{"compound": "TeO2", "space_group": "P212121, no. 19", "method": "DD-r²SCANH", "calculated widest DOS gap near the Fermi level E_F [eV]": 4.743, "calculated ε(lowest unoccupied) − ε(highest occupied) [eV]": 4.743, "expt.": "TeO2 (α, P41212): optical gap = 3.75 eV"}
{"compound": "Mg2SeI2", "system": "substitutional tellurium impurity at the selenium site in a sheet, on 1 of 7 sublattice sites", "method": "hybrid DFT (HSE06)", "calculated widest DOS gap near the Fermi level E_F [eV]": 3.425, "calculated ε(lowest unoccupied) − ε(highest occupied) [eV]": 3.425}
{"compound": "SrZrO3", "space_group": "Pnma", "method": "DFT (LDA)", "calculated widest DOS gap near the Fermi level E_F [eV]": 3.677, "calculated ε(lowest unoccupied) − ε(highest occupied) [eV]": 3.677}
{"compound": "NbLuSr2O6 double perovskite", "method": "DFT (r2SCAN)", "calculated widest DOS gap near the Fermi level E_F [eV]": 3.631, "calculated ε(lowest unoccupied) − ε(highest occupied) [eV]": 3.631}
{"compound": "Ge3Si", "space_group": "C2/m, no. 12", "method": "optB86b-vdW", "calculated widest DOS gap near the Fermi level E_F [eV]": 0.392, "calculated ε(lowest unoccupied) − ε(highest occupied) [eV]": 0.392}
{"compound": "Sn3Ge5Se5Te3", "space_group": "Cm", "system": "As substituting for Se (site 1 of 4), 1 in 10", "method": "vdW-DF-C09", "calculated widest DOS gap near the Fermi level E_F [eV]": 0.583, "calculated ε(lowest unoccupied) − ε(highest occupied) [eV]": 0.000}
{"compound": "Ta2NbVO10", "space_group": "Amm2", "system": "neutral V interstitial, 28-atom cell", "method": "DD-r²SCANH", "calculated widest DOS gap near the Fermi level E_F [eV]": 3.701, "calculated ε(lowest unoccupied) − ε(highest occupied) [eV]": 3.701, "total spin moment m_s of the cell [μ_B]": 5, "maximum local spin moment [μ_B]": 1.586}
{"compound": "intermetallic RbMgBi", "space_group": "P4/nmm, no. 129", "system": "neutral bismuth vacancy, simulation box of 24 atoms", "method": "hybrid DFT (HSE06)", "calculated widest DOS gap near the Fermi level E_F [eV]": 0.594, "calculated ε(lowest unoccupied) − ε(highest occupied) [eV]": 0.000}
{"compound": "HgZnS2", "space_group": "P-4m2", "system": "Cd substituting for Hg, 1 in 8", "method": "hybrid DFT (HSE06)", "calculated widest DOS gap near the Fermi level E_F [eV]": 1.649, "calculated ε(lowest unoccupied) − ε(highest occupied) [eV]": 1.649}
{"compound": "beta-Ga2Se3", "space_group": "Cc, no. 9", "system": "substitutional molybdenum impurity at the gallium site (site 1 of 2), on 1 of 12 sublattice sites", "method": "DFT (r2SCAN)", "calculated widest DOS gap near the Fermi level E_F [eV]": 0.462, "calculated ε(lowest unoccupied) − ε(highest occupied) [eV]": 0.462, "expt.": "undoped Ga2Se3 (β, Cc): band gap = 1.98 eV (300 K, indirect, optical absorption)"}
{"compound": "Ca4Sb2S", "space_group": "I-42d, no. 122", "system": "substitutional tellurium impurity at the antimony site, on 1 of 8 sublattice sites", "method": "hybrid DFT (HSE06)", "calculated widest DOS gap near the Fermi level E_F [eV]": 0.766, "calculated ε(lowest unoccupied) − ε(highest occupied) [eV]": 0.467, "total spin moment m_s of the cell [μ_B]": 1, "maximum local spin moment [μ_B]": 0.069}
{"compound": "tungsten aluminum oxide WAlO4", "space_group": "C2/m, no. 12", "method": "mTASK", "calculated widest DOS gap near the Fermi level E_F [eV]": 1.719, "calculated ε(lowest unoccupied) − ε(highest occupied) [eV]": 1.719}
{"compound": "yttrium scandium indium nitride YSc2In3N6", "space_group": "P4mm, no. 99", "system": "neutral indium antisite on the yttrium site, simulation box of 48 atoms", "method": "hybrid DFT (HSE06)", "calculated widest DOS gap near the Fermi level E_F [eV]": 1.525, "calculated ε(lowest unoccupied) − ε(highest occupied) [eV]": 1.525}
{"compound": "barium uranium nickel oxide Ba2UNiO6", "space_group": "Fm-3m, no. 225", "method": "BLYP+U", "calculated widest DOS gap near the Fermi level E_F [eV]": 2.743, "calculated ε(lowest unoccupied) − ε(highest occupied) [eV]": 2.743}
{"compound": "aluminum gallium nitride AlGaN2", "space_group": "P3m1, no. 156", "system": "neutral gallium vacancy (site 2 of 2), simulation box of 32 atoms", "method": "HSE06+D3(BJ)", "remark": "doubtful", "calculated widest DOS gap near the Fermi level E_F [eV]": 1.071}
{"compound": "Ga2AlP3", "space_group": "Cm", "system": "neutral Al interstitial, 36-atom cell", "method": "hybrid DFT (HSE06)", "calculated widest DOS gap near the Fermi level E_F [eV]": 1.266, "calculated ε(lowest unoccupied) − ε(highest occupied) [eV]": 0.000}